Calculated properties

Crystal; System; Functional; Remark; Initial-state O 1s core-level binding energy shift relative to the O average in the defect-free film [eV]; Initial-state O 1s core-level binding energy shift relative to the same atom in the defect-free structure [eV]
amorphous In-Ga-Zn-O (In:Ga:Zn = 3:2:1); "O atom (bonded to 2 In and 1 Ga; 3.98 Å from the defect) at interstitial H (charge +1; as a hydroxyl; nearest metals Zn at 2.4 Å, In at 2.5 Å, Zn at 2.5 Å, Ga at 2.6 Å and Zn at 2.7 Å)"; r2SCAN; "not checked against measurements; a learned potential made the glass; without the cell's charged background, about 0.2 eV higher per unit of positive charge; with the core hole its sign may differ"; 0.17; 0.09
am-In2O3; "O atom (bonded to 3 In; 1.63 Å from the defect) at an O vacancy (charge +2; the missing O was bonded to 3 In; nearest metals In at 2.2 Å, In at 2.3 Å, In at 2.4 Å, In at 3.1 Å and In at 3.2 Å)"; r2SCAN; "not checked against measurements; a learned potential made the glass; without the cell's charged background, about 0.2 eV higher per unit of positive charge; with the core hole its sign may differ"; -0.23; 0.40
amorphous Ga-Zn oxide (Ga:Zn = 1:1); "O atom (bonded to 2 Ga and 1 Zn; 3.12 Å from the defect) at an O vacancy (charge +2; the missing O was bonded to 2 Ga and 2 Zn; nearest metals Ga at 2.2 Å, Zn at 2.4 Å, Zn at 2.5 Å, Ga at 2.6 Å and Ga at 3.2 Å)"; r2SCAN; "not checked against measurements; a learned potential made the glass; without the cell's charged background, about 0.2 eV higher per unit of positive charge; with the core hole its sign may differ"; -0.21; -0.41
amorphous gallium zinc oxide with an atomic Ga:Zn ratio of 2:1; "O atom (bonded to 1 Ga and 3 Zn; 3.69 Å from the defect) at an O vacancy holding one H (charge +1; as H on metal; the missing O was bonded to 2 Ga and 1 Zn; nearest metals Ga at 2.1 Å, Zn at 2.4 Å, Ga at 2.5 Å, Ga at 2.6 Å and Zn at 3.2 Å)"; r2SCAN; "not checked against measurements; a learned potential made the glass; without the cell's charged background, about 0.2 eV higher per unit of positive charge; with the core hole its sign may differ"; 0.27; -0.12
amorphous In-Zn oxide (In:Zn = 2:1); "O atom (bonded to 3 In and 1 Zn; 2.54 Å from the defect) at interstitial H (charge -1; as H on metal; nearest metals Zn at 2.0 Å, In at 2.0 Å, Zn at 2.0 Å, Zn at 2.3 Å and Zn at 3.1 Å)"; r2SCAN; "not checked against measurements; a learned potential made the glass; it may ionize in a larger cell; usually not the lowest form at this charge; without the cell's charged background, about 0.2 eV higher per unit of positive charge; with the core hole its sign may differ"; 0.00; -0.21
amorphous gallium zinc oxide with an atomic Ga:Zn ratio of 5:1; "O atom (bonded to 2 Ga and 1 Zn; 3.44 Å from the defect) at an O vacancy holding one H (charge -1; as H on metal; the missing O was bonded to 3 Ga and 1 Zn; nearest metals Ga at 1.6 Å, Ga at 1.7 Å, Ga at 2.3 Å, Zn at 2.6 Å and Ga at 3.4 Å)"; r2SCAN; "not checked against measurements; a learned potential made the glass; metals trap two of the electrons; without the cell's charged background, about 0.2 eV higher per unit of positive charge; with the core hole its sign may differ"; 0.03; 0.12
amorphous Ga2O3; "O atom (bonded to 3 Ga; 2.58 Å from the defect) at an O vacancy holding one H (charge -1; as H on metal; the missing O was bonded to 3 Ga; nearest metals Ga at 1.4 Å, Ga at 1.5 Å, Ga at 2.6 Å, Ga at 2.8 Å and Ga at 3.4 Å)"; r2SCAN; "not checked against measurements; a learned potential made the glass; the structure isn't a minimum in HSE06; metals trap two of the electrons; without the cell's charged background, about 0.2 eV higher per unit of positive charge; with the core hole its sign may differ"; -0.15; 0.14
amorphous Ga-Zn oxide (Ga:Zn = 1:2); "O atom (bonded to 3 Ga; 3.35 Å from the defect) at an O vacancy holding two H (charge +2; as one H on metal and a hydroxyl; the missing O was bonded to 1 Ga and 3 Zn; nearest metals Zn at 1.7 Å, Zn at 2.0 Å, Zn at 2.9 Å, Ga at 3.0 Å and Zn at 3.1 Å)"; r2SCAN; "not checked against measurements; a learned potential made the glass; includes a lasting rearrangement of the glass; without the cell's charged background, about 0.2 eV higher per unit of positive charge; with the core hole its sign may differ"; 1.00; 0.09
amorphous In-Ga oxide (In:Ga = 1:5); "O atom (neighbours Ga at 1.86 Å (which has 4 O), Ga at 1.93 Å (5 O), In at 2.06 Å (5 O); 3.76 Å from the defect) at an O vacancy (charge 0; the missing O was bonded to 3 Ga; nearest metals Ga at 1.5 Å, Ga at 1.6 Å, Ga at 2.3 Å, In at 3.5 Å and Ga at 3.7 Å)"; r2SCAN; "not checked against measurements; a learned potential made the glass; with the core hole its sign may differ"; -0.22; -0.59
amorphous In-Ga-Zn-O (In:Ga:Zn = 2:3:1); "O atom (neighbours Ga at 1.82 Å (which has 4 O), Ga at 1.86 Å (4 O), Ga at 2.03 Å (4 O); 2.49 Å from the defect) at an O vacancy holding two H (charge 0; as two H on metals; the missing O was bonded to 1 In, 2 Ga and 1 Zn; nearest metals Ga at 2.0 Å, Ga at 2.2 Å, In at 2.3 Å, Zn at 2.8 Å and Ga at 3.4 Å)"; r2SCAN; "not checked against measurements; a learned potential made the glass; with the core hole its sign may differ"; 0.14; -0.68
amorphous In-Ga-Zn-O (In:Ga:Zn = 3:1:1); "O atom (bonded to 2 In and 1 Ga; 3.31 Å from the defect) at an O vacancy with one H 2.2 Å away (charge -1; as H on metal; the missing O was bonded to 4 In; the metals nearest to the vacant site are In at 1.8 Å, In at 2.0 Å, In at 2.4 Å, In at 2.6 Å and In at 3.7 Å)"; r2SCAN; "not checked against measurements; a learned potential made the glass; it may ionize in a larger cell; metals trap two of the electrons, and in HSE06 such forms are almost never as stable as charge +1; without the cell's charged background, about 0.2 eV higher per unit of positive charge; with the core hole its sign may differ"; -0.19; -0.22
amorphous In-Ga-Zn-O (In:Ga:Zn = 1:4:1); "O atom (bonded to 2 In and 1 Ga; 3.89 Å from the defect) at an O vacancy holding one H (charge -1; as H on metal; the missing O was bonded to 1 In, 2 Ga and 1 Zn; nearest metals Zn at 2.1 Å, In at 2.2 Å, Ga at 2.2 Å, Ga at 2.8 Å and Zn at 3.1 Å)"; r2SCAN; "not checked against measurements; a learned potential made the glass; it may ionize in a larger cell; metals trap two of the electrons, and in HSE06 such forms are almost never as stable as charge +1; without the cell's charged background, about 0.2 eV higher per unit of positive charge; with the core hole its sign may differ"; -0.60; -0.15